V$_3$MnRe$_2$Co$_3$Pt$_3$ in P$\bar{1}$ by PBEsol (remark: doubtful: it relaxed to a cell whose proportions differ from the given one's by over 8%) → energy of mixing from VMnCoPt and VReCoPt in the Pmmm structure 8.220 meV/atom, Poisson's ratio (Hill average) 0.255, longitudinal speed of sound in a polycrystal 5.729 km/s, transverse speed of sound in a polycrystal 3.287 km/s, elastic Debye temperature 465.6 K